DFT results

Task: estimate the RPBE//rev-vdW-DF2 result for the O-transfer step from adsorbed CFO to the Ir(100) surface, CFO* → CF* + O*.
Answer: activation energy from the adsorbed reactant 0.94 eV

Q: What does r²SCAN+rVV10//rev-vdW-DF2 give for the reaction Al(N(CH3)2)* → Al* + N(CH3)2* on Al/Cu-terminated η2-CuAl(001) (axes b < c < a) (remark: the same calculation in rev-vdW-DF2 missed its lab check)?
A: The activation energy from the adsorbed reactant is 1.20 eV.